Simulation summary

Formula	Space group	System	Method	Remark	Result
LaScGeO5	C2/c	S substituting for O (site 1 of 3), 10% S	LDA	-	theoretical widest gap near the Fermi level 1.975 eV; theoretical gap between filled and empty levels 1.975 eV
InYSe3	P3m1, No. 156	2D slab, thickness of 3 layers	HSE06+D3(BJ)	-	theoretical band gap 0.00 eV
Ru2NiGeSi2	P4/mmm	-	GGA-PBEsol	-	lowest optical phonon at the zone centre (negative if imaginary) 102.6 cm⁻¹
RhSrGeSi2	I4mm, No. 107	neutral V_Ge, 25-site supercell, all Δμ = 0 relative to the elemental phases	r2SCAN+rVV10	-	formation energy 1.72 eV
hafnon (HfSiO4)	-	substitutional vanadium on the silicon site, 1 of 8 replaced	HSE	-	theoretical gap between filled and empty levels 2.705 eV; net spin moment of the cell 1 μB; largest spin moment on one atom 0.764 μB
In4CuPd	P4/mmm, No. 123	-	HSE	doubtful	elastic Debye temperature 240.4 K
Mg2GePbP4	I-4, No. 82	-	GGA-PBEsol	-	bulk modulus 61 GPa
FeV3Hf2	R-3m, No. 166	neutral v_Hf, 24-site supercell, all Δμ = 0 relative to the elemental phases	optB88-vdW	doubtful: it includes the strain energy of another functional's geometry	formation energy 4.70 eV